Calculated properties

Formula	Theory	Length of the breaking C-H bond in the transition state [Å]	H-O separation at the saddle point for the nascent bond [Å]	abs(ν_imag) at the TS, rigid slab [cm⁻¹]	net Bader charge of the adsorbate at the transition state [e]	ΔZPE‡ (forward) [eV]
Langmuir–Hinshelwood step cyclo[CCH(O)CHCHCH](a) + O(a) → cyclo[CCCH(O)CHCH](a) + OH(a) over Ru(10-15)	rev-vdW-DF2	1.41	1.20	1283	-1.81	-0.14